Simulation summary

formula & symmetry & system & method & result \\
\hline
NaNi$_3$O$_6$ & C2/m & temperature: 300 & Boltzmann equation in r2SCAN+U & average frequency-normalised phonon broadening at 300 K at the r2SCAN+U level 1.3 %; κ$_C$/(κ$_P$ + κ$_C$) at T = 300 K (r2SCAN+U phonon BTE) 2.42 % \\
Zn$_{10}$Ni$_3$O$_{16}$ & C2/m & temperature: 300 & Boltzmann equation in r2SCAN+U & average frequency-normalised phonon broadening at 300 K at the r2SCAN+U level 4.3 %; proportion of κ$_{lat}$ carried by intermode tunnelling at 300 K calculated with r2SCAN+U 34 % \\
Ni$_3$O$_4$ & Cmmm & - & Boltzmann equation in r2SCAN+U & average frequency-normalised phonon broadening at 300 K at the r2SCAN+U level 1.1 % \\
Ni$_2$TaBO$_6$ & Pnma & temperature: 300 & Boltzmann equation in r2SCAN+U & average frequency-normalised phonon broadening at 300 K at the r2SCAN+U level 1.3 %; κ$_C$/(κ$_P$ + κ$_C$) at T = 300 K (r2SCAN+U phonon BTE) 3.82 % \\
cobalt pyrovanadate & P$\bar{1}$ & temperature: 300 & Boltzmann equation in r2SCAN+U & average frequency-normalised phonon broadening at 300 K at the r2SCAN+U level 9.1 % \\
RbNiO2 & Pbca & temperature: 300 & Boltzmann equation in r2SCAN+U & average frequency-normalised phonon broadening at 300 K at the r2SCAN+U level 8.3 % \\
Ni$_{17}$O$_{24}$ & P2/m & temperature: 300 & Boltzmann equation in r2SCAN+U & average frequency-normalised phonon broadening at 300 K at the r2SCAN+U level 1.0 % \\
PbCu$_2$MoO$_6$ & Pbca & temperature: 300 & Boltzmann equation in r2SCAN+U & average frequency-normalised phonon broadening at 300 K at the r2SCAN+U level 3.8 %; proportion of κ$_{lat}$ carried by intermode tunnelling at 300 K calculated with r2SCAN+U 46 % \\
lithium vanadium oxyfluoride & P$\bar{3}$m1 & temperature: 300 & Boltzmann equation in r2SCAN+U & average frequency-normalised phonon broadening at 300 K at the r2SCAN+U level 3.7 %; κ$_C$/(κ$_P$ + κ$_C$) at T = 300 K (r2SCAN+U phonon BTE) 6.67 % \\
Rb$_2$Ni$_3$SbO$_8$ & P$\bar{1}$ & temperature: 300 & Boltzmann equation in r2SCAN+U & average frequency-normalised phonon broadening at 300 K at the r2SCAN+U level 1.7 %; proportion of κ$_{lat}$ carried by intermode tunnelling at 300 K calculated with r2SCAN+U 7 % \\
PbCoGeO$_4$ & P6$_3$ & temperature: 300 & Boltzmann equation in r2SCAN+U & average frequency-normalised phonon broadening at 300 K at the r2SCAN+U level 5.5 %; proportion of κ$_{lat}$ carried by intermode tunnelling at 300 K calculated with r2SCAN+U 50 % \\
Mg$_2$NiO$_3$ & P6$_3$/mmc & temperature: 300 & Boltzmann equation in r2SCAN+U & average frequency-normalised phonon broadening at 300 K at the r2SCAN+U level 1.1 %; κ$_C$/(κ$_P$ + κ$_C$) at T = 300 K (r2SCAN+U phonon BTE) 4.58 % \\